Computed values

vdW-DF2 gives a Ga$_{Sc}^{0}$ center (next to 3 N) in Sc$_{4}$Ga$_{2}$CN in P$\bar{3}$m1, no. 164 (32-atom cell) an electronic DOS in a window of about ±0.4 eV centered on the Fermi energy of 0.461 states/eV per atom.
r²SCAN+rVV10 gives a Mn$_{Pd}$ center (12-fold site) in Pd$_{5}$AgSe in P4/mmm, no. 123 (1 in 20) an electronic DOS in a window of about ±0.4 eV centered on the Fermi energy of 0.458 states/eV per atom, a spin polarization ratio near the Fermi energy of -4.45 %, a net μ$_{spin}$ per cell of 4.865 μB and a maximum site-projected spin moment of 4.388 μB.
WC predicts that Ta$_{2}$W$_{3}$Mo$_{2}$ in C2/m, no. 12 has an electronic DOS in a window of about ±0.4 eV centered on the Fermi energy of 0.461 states/eV per atom.
DFT-LDA gives PtZn$_{4}$Ag$_{4}$ in Cm, no. 8 (remark: doubtful: the cells may differ in a second way, such as a distortion that only some of them made, so their differences needn't come from the stated change) an electronic DOS in a window of about ±0.4 eV centered on the Fermi energy of 0.283 states/eV per atom.
r²SCAN predicts that a V$_{Sr}^{0}$ center in SrRu$_{2}$BGe$_{2}$ in P4/mmm, no. 123 (24-atom cell) has an electronic DOS in a window of about ±0.4 eV centered on the Fermi energy of 0.209 states/eV per atom.
r²SCAN predicts that Ca$_{4}$GaSb in P4/mmm, no. 123 has an electronic DOS in a window of about ±0.4 eV centered on the Fermi energy of 0.386 states/eV per atom.
HSE gives CoAuAgSn$_{2}$ in P3m1, no. 156 an electronic DOS in a window of about ±0.4 eV centered on the Fermi energy of 0.342 states/eV per atom, a spin polarization ratio near the Fermi energy of -13.07 % and a maximum site-projected spin moment of 1.440 μB.
r²SCAN gives rock-salt scandium monosulfide an electronic DOS in a window of about ±0.4 eV centered on the Fermi energy of 0.547 states/eV per atom.
optB88-vdW gives PdAu$_{2}$In in I$\bar{4}$m2, no. 119 an electronic DOS in a window of about ±0.4 eV centered on the Fermi energy of 0.363 states/eV per atom.
r²SCAN predicts that La$_{6}$IrTe$_{2}$ in P31m, no. 157 has an electronic DOS in a window of about ±0.4 eV centered on the Fermi energy of 0.988 states/eV per atom.
v2-sregTM gives a V$_{Te}^{0}$ center (next to 3 Ca and 3 Sr) in Sr$_{2}$Ca$_{3}$LaTe$_{6}$ in C2/m, no. 12 (36-atom cell) an electronic DOS in a window of about ±0.4 eV centered on the Fermi energy of 0.324 states/eV per atom.
GGA-PBEsol gives Co$_{2}$SnGe in P2$_{1}$/c, no. 14 an electronic DOS in a window of about ±0.4 eV centered on the Fermi energy of 0.887 states/eV per atom, a Voigt–Reuss–Hill shear modulus of 62.70 GPa, an E$_{Hill}$ of 165.3 GPa, an isotropic Poisson ratio (VRH) of 0.318, a longitudinal wave velocity of the polycrystalline aggregate of 5.122 km/s and a transverse sound velocity v$_{t}$ of the polycrystalline aggregate of 2.646 km/s.